inward H transport at the tetragonal MoSi₂(110) surface terminated by both Mo and Si, 1.9 H atoms per nm², from the lowest-energy adsorption site to the lowest-energy subsurface site at depth ≤ 2.15 Å, without tunneling | rev-vdW-DF2 + harmonic transition-state theory (remark: not checked against measurements) | log10 k (k in s⁻¹) at 200 °C: -1.9 | log10 k (k in s⁻¹) at 300 °C: 0.6 | log10 k (k in s⁻¹) at 400 °C: 2.4
fluorinated (111) face of bixbyite-structured Y₂O₃ carrying 3.1 bridging fluorine atoms per square nanometer, O atom (in CHO2; bonded to C, and to Y of the surface) of reacted HCOOH (split into CHO2 (on Y) and H (on O)), surface coverage 0.52 nm⁻² | r2SCAN ΔSCF on r2SCAN+rVV10 geometries (remark: its lab check passed, but had no case like this; other products may be lower) | BE(O 1s) relative to E_vac of the surface prior to adsorption (single-line experimental calibration): 537.04 eV | O 1s binding energy shift relative to the substrate peak: 3.06 eV | initial-state contribution to the substrate-referenced oxygen 1s binding-energy shift: 1.68 eV | relaxation contribution to the O 1s chemical shift with respect to the substrate peak: 1.38 eV
clean (101̄0) surface of AlN, surface Al atom (bonded to 3 N, and to N of the adsorbate; 0.1 Å above the adsorbate-free surface's top heavy atom) beside intact adsorbed SiH3(NMe2), surface coverage 1.08 nm⁻² | PBEsol ΔSCF on r2SCAN+rVV10 geometries (remark: its lab check passed, but had no case like this; at best metastable, as a reacted form is lower) | Al 2p3/2 binding energy shift relative to the substrate peak: 0.37 eV
clean Ru(101̄0) surface after uptake of 6.5 Br atoms/nm², removal of one surface atom as RuBr3(g), 0.92 nm² surface cell | r2SCAN+rVV10 (remark: not checked against measurements; an upper bound; its electronic state is in doubt; r2SCAN+rVV10's magnetism here may be an artefact) | removal energy at the easiest site found, with any ligands taken from the surface: 8.62 eV
Mo substituting for Ti at the coincidence interface of C54 TiSi2(001) with Si-terminated 3C-SiC(111), substituting on the most open Ti site, one solute atom per 0.59 nm², matched at 3:7 surface cells, rotated by 10.7°, SiC strained by 1.6% and 1%, with a the shortest axis and c the longest | r²SCAN (remark: not checked against measurements; an idealized interface, with no sites tried inside the SiC) | segregation energy relative to a substitutional site in bulk TiSi₂ (negative = favorable segregation): 0.46 eV
interstitial H near the Ge(001)/SiO₂ interface, depth of 5.6 Å in amorphous SiO₂ from interface 2, 1 O neighbor(s) in charge state +1, 1 Si neighbor(s) in charge state -1 | HSE (remark: one site in one model; one charge is only metastable; its depth differs with its charge; this method missed its lab check; includes rebonding) | ΔQ = (Σ m_i ΔR_i²)^½ between charge states +1 and -1: 9.3 amu^½ Å
AlMe2(OiPr) adsorbed on W(110), with half a layer of O in threefold hollows (2×1), molecularly adsorbed at 0.88 per nm² | r2SCAN+rVV10 (remark: at best metastable, as a reacted form is lower in r2SCAN+rVV10) | net charge of the adsorbed species by Bader partitioning: 0.19 e | adsorption-induced work function change: -0.51 eV
bare Ti(0001), surface Ti atom (bonded to 9 Ti, and to 2 O and 3 C of the adsorbate; level with the adsorbate-free surface's top heavy atom) beside reacted Mo(CO)6 (split into C4MoO4 (on Ti), C (on Ti), O (on Ti) and CO (on Ti)), coverage 0.84 per nm² | r2SCAN on r2SCAN+rVV10 geometries (remark: other products may be lower) | net Bader charge of the titanium atom in the ground state: 1.15 e | Bader charge of Ti with the core hole (hole charge included): 0.66 e